First-principles data

With r²SCAN+rVV10, we obtain for the ligand transfer F* + Hhfac → hfac* + HF, which hands hfac to a top Zr atom (originally bonded to 6 F) on β-ZrF4(-111) (1.80 nm² cell) a length of the new O-Zr bond in the product of 2.14 Å.